YScIr (space group Pnma), (001) slab, 8.6 Å thick
functional: vdW-DF-C09
electron work function: 2.4 eV

YNb2Al4 (space group I4/mmm)
functional: DFT (r2SCAN)
remark: doubtful: the average over energy may be far from the value at the Fermi level itself, and can even change the other way
density of states within about 0.4 eV of the Fermi energy: 0.549 states/eV per atom

Pt7In (space group Fm-3m), lead-on-indium substitution, 1 out of 4
functional: optPBE-vdW
density of states within about 0.4 eV of the Fermi energy: 1.093 states/eV per atom

ordered Cs0.5K0.5MgSb0.75As0.25 (space group I4mm)
functional: DFT-LDA
remark: doubtful: it includes the strain energy of another functional's geometry
excess enthalpy over a mechanical mixture of P4mm CsKMg2Sb2 and P4mm CsKMg2As2: 10.10 meV per atom

Mg2SnGe2O8 (space group C2/m)
functional: AK13
hole effective mass m_h* harmonically averaged over directions: 3.647 m_e

LaYO3 (space group P-6m2), Ba substituting for La, 1 in 6
functional: PET-MAD-S 1.6 (machine-learned potential)
energy of substitution: 3.4 eV

HfTaSe2Te2 (space group P-1), neutral selenium-on-tellurium antisite defect (next to 1 Hf and 2 Ta), calculated in a cell of 24 atoms
functional: DFT (r2SCAN)
density of states within about 0.4 eV of the Fermi energy: 0.435 states/eV per atom

Sr2Bi2O2Te3 (space group C2/m), neutral He interstitial, 27-atom cell
functional: hybrid DFT (HSE06)
calculated widest gap in the density of states around E_F: 1.233 eV
calculated ε(lowest unoccupied) − ε(highest occupied): 1.233 eV

CsHgFCl2 (space group P21/m), O substituting for F, 1 in 6
functional: DFT (PBEsol)
calculated widest gap in the density of states around E_F: 1.466 eV
calculated ε(lowest unoccupied) − ε(highest occupied): 0.854 eV

ordered InP0.75As0.25 (space group P3m1), (11-20) slab, 8.4 Å thick
functional: r²SCAN+D3(BJ)-ATM
E_vac − E_VBM: 5.5 eV

Ti3Rh2NiGaAl2 (space group Amm2), Nb substituting for Ti (site 1 of 2), 16.7% Nb
functional: optB86b-vdW
density of states within about 0.4 eV of the Fermi energy: 0.589 states/eV per atom

VRu2Ga (space group Fm-3m), neutral vanadium-on-gallium antisite defect, calculated in a cell of 32 atoms
functional: SOGGA
density of states within about 0.4 eV of the Fermi energy: 0.449 states/eV per atom